* tetragonal KFe$_{2}$OF$_{5}$ in P4/mmm, transition: Néel: r²SCAN linear response, mean field molecular-field Néel point from a linear-response calculation 1078 K
* KLuCo2O5 in P4/mmm: r²SCAN linear response, mean field molecular-field Néel point from a linear-response calculation 1556 K
* rhombohedral magnesium nickel technetium oxide MgNiTc$_{2}$O$_{6}$ in R32, transition: Néel: r²SCAN linear response molecular-field Néel point from a linear-response calculation 675 K, Curie-Weiss temperature from linear response -609 K, magnon bandwidth from linear-response theory 171 meV, magnon velocity from linear response 48.8 km/s
* tetragonal barium iron telluride BaFe$_{2}$Te$_{4}$ in I4/m: r²SCAN linear response, mean field molecular-field Néel point from a linear-response calculation 1556 K
* η-Mn$_{3}$N$_{2}$, transition: Néel: r²SCAN linear response, mean field molecular-field Néel point from a linear-response calculation 1480 K
* RbReN3Cl5 in Immm, transition: Néel: r²SCAN linear response molecular-field Néel point from a linear-response calculation 510 K, Curie-Weiss temperature from linear response -507 K, magnon bandwidth from linear-response theory 73 meV, magnon velocity from linear response 47.7 km/s
* RbNiF4 in P4/mmm: r²SCAN linear response, mean field molecular-field Néel point from a linear-response calculation 117 K
* tetragonal barium iron selenide BaFe$_{2}$Se$_{4}$ in I4/m, transition: Néel: r²SCAN linear response, mean field molecular-field Néel point from a linear-response calculation 1921 K
* rock-salt CoO in Fm-3m, transition: Néel: PBE+U linear response, mean field molecular-field Néel point from a linear-response calculation 305 K
* tetragonal barium rhenium oxide Ba$_{3}$Re$_{2}$O$_{7}$ in I4/mmm: r²SCAN linear response, mean field molecular-field Néel point from a linear-response calculation 1353 K